{"compound": "2H-MoSe2", "space_group": "P6_3/mmc, No. 194", "system": "Ge incorporated on the Mo sublattice (Ge_{Mo})", "method": "HSE06", "zero-phonon line energy E_ZPL for capture of a hole by the defect with charge -2 [eV]": 0.96, "structural relaxation energy after a defect of charge -2 captures a hole [eV]": 0.06, "luminescence peak if a centre of charge -2 captures a hole radiatively [eV]": 0.90, "300 K emission peak width (FWHM) for capture of a VBM hole by the -2 charge state [eV]": 0.13}
{"compound": "SiH3Cl/NiSi(111) (Ni/Si termination, Cp precoverage 1.9 nm⁻²)", "system": "slab cell with a surface area of 1.54 nm²", "method": "r2SCAN+rVV10//rev-vdW-DF2", "remark": "the same calculation in rev-vdW-DF2 missed its lab check on clean surfaces; an adsorbed state may be short-lived", "adsorption energy E_ads (negative = bound) [eV]": -0.45}
{"compound": "heavily indium-doped 3C-SiC (F-43m, doping concentration 1.8×10²¹ cm⁻³, 3.7% Si-site substitution)", "system": "neutral dopants in a periodic supercell, lattice constants fixed at the undoped r2SCAN values, -43m site symmetry", "method": "r2SCAN", "remark": "not checked against measurements", "mean In nearest-neighbour bond length [angstrom]": 2.110, "In off-center displacement [angstrom]": 0.00, "magnetic moment per impurity atom [Bohr magnetons]": 0.94, "⟨dNN⟩ of the replaced atom in the pure host [angstrom]": 1.887}
{"compound": "amorphous Al2O3 with 7.2 OH per nm²", "system": "S atom (in a molecule with no bond to the surface; bonded to H and C) of intact adsorbed PhSH, coverage 0.90 per nm²", "method": "PBEsol ΔSCF on r2SCAN+rVV10 geometries", "remark": "its lab check passed, but had no case like this; one small patch, and a learned potential made the glass; the surface is metastable, as it has a lower form", "S 2p3/2 binding energy (referenced to the vacuum level of the adsorbate-free surface, calibrated to one measured line) [eV]": 169.45}
{"compound": "substitutional Ga atom in the top layer of Mo(100)", "method": "rev-vdW-DF2", "remark": "this method missed its lab check on pure metals; reference state: run without spin, though it may be magnetic", "solute segregation energy (zero at the corresponding site 4.6 Å deep, negative where this site is more stable) [eV]": -2.00}
{"compound": "ordered InAs0.25P0.75", "space_group": "P-43m, No. 215", "system": "Sn incorporated on the P sublattice (Sn_{P}), alloy with ordered site occupancies", "method": "G0W0@r2SCAN + r2SCAN+rVV10 relaxation energies", "remark": "not converged with the cell's size; not checked against measurements", "acceptor ionization energy (0/−1) [eV]": 0.49}
{"compound": "Si(OSiH3)3-GeH3 + H2O2 reaction in water (Si–Ge bond oxidation, cluster model of SiGe under native oxide)", "system": "3 further explicit waters, etchant at 1 mol/L, a second alternative to the lowest path found, one-step oxidation", "method": "ωB97M-V/C-PCM//B3LYP-D4", "remark": "this method missed its lab check; ωB97M-V's barriers for Ge and SiGe are far above those from measured etch rates", "Gibbs free energy of activation ΔG‡ at 25 °C for the greatest climb from the reactants or any previously reached minimum [kJ/mol]": 122.3}
{"compound": "V_Si near SiO2/4H-SiC on the polar (0001) and (000-1) faces", "system": "0.7 Å into the 4H-SiC from interface 1, the Si face, (0001), of 4H-SiC against SiO2, at a site bonded to 3 C + 1 O", "method": "HSE06", "remark": "one site in one model; the defect moves or rebonds away from this site; this method missed its lab check", "C-13 A_iso for the atom with the most unpaired spin in the +1 charge state [MHz]": 109.9}